Simulation summary

At the r2SCAN level, Zr2V4Si3C3 [C2/c] shows a partial DOS of Zr 4d states at EF per eV and Zr atom of 0.56, a partial DOS of V 3d states at EF per eV and V atom of 1.37, a partial DOS of Si 3p states at EF per eV and Si atom of 0.13 and a partial DOS of C 2p states at EF per eV and C atom of 0.092.
At the r2SCAN level, ScNbFe2 [Fm-3m] shows a partial DOS of Sc 3d states at EF per eV and Sc atom of 0.28, a partial DOS of Nb 4d states at EF per eV and Nb atom of 0.49 and a partial DOS of Fe 3d states at EF per eV and Fe atom of 0.68.
At the r2SCAN level, tetragonal Hg2 Sr3 [P4/mbm] shows a partial DOS of Sr 4d states at EF per eV and Sr atom of 0.85 and a partial DOS of Hg 5d states at EF per eV and Hg atom of 0.011.
According to r2SCAN, trigonal Ac1 H1 Pd1 Sb1 [P3m1] has a partial DOS of Ac 6d states at EF per eV and Ac atom of 0.27, a partial DOS of Ac 5f states at EF per eV and Ac atom of 0.068, a partial DOS of Pd 4d states at EF per eV and Pd atom of 0.25, a partial DOS of Sb 5s states at EF per eV and Sb atom of 0.003, a partial DOS of Sb 5p states at EF per eV and Sb atom of 0.26 and a partial DOS of H 1s states at EF per eV and H atom of 0.074.